Computed values

Co2 H6 Sr1 (P6₃/mcm) by r2SCAN meta-GGA -> density 4.29 g/cm³, energy above competing phases 9 meV/atom, cohesive energy 3.08 eV/atom, states at Fermi level 0.09 per eV per atom
LaAlSi (I41md) by r2SCAN meta-GGA -> calculated band gap 0.00 eV